Simulation summary

With r²SCAN-L, we obtain for CaCdPH [#186] (-1% biaxial strain parallel to (0001)) a calculated band gap of 1.40 eV. With DFT-HSE06, we obtain for Bi3NbO7 [#20] a calculated band gap of 3.04 eV. With DFT-PBEsol, we obtain for Mg2HgO3 [C2/m] a calculated band gap of 0.00 eV. Calculations on ordered ZnPb2I5.5Br0.5 [#6] with DD-r²SCANH+SOC yield a calculated band gap of 2.31 eV.